[B3LYP-D4/C-PCM with no outer waters] aqueous species Mn(NH3)4(H2O)2³⁺, octahedral, quintet: length of the Mn–ammine bond = 2.046 Å, min. Mn–water bond length = 2.233 Å, longest Mn–O(H2O) bond = 2.238 Å
[B3LYP-D4/C-PCM with no outer waters] aqueous species Mn(NH3)2(H2O)4³⁺, octahedral, quintet: length of the Mn–ammine bond = 2.014 Å, min. Mn–water bond length = 2.000 Å, longest Mn–O(H2O) bond = 2.195 Å
[B3LYP-D4/C-PCM with no outer waters] aqueous species Mn(NH3)(H2O)5³⁺, octahedral, quintet: length of the Mn–ammine bond = 1.978 Å, min. Mn–water bond length = 1.962 Å, longest Mn–O(H2O) bond = 2.107 Å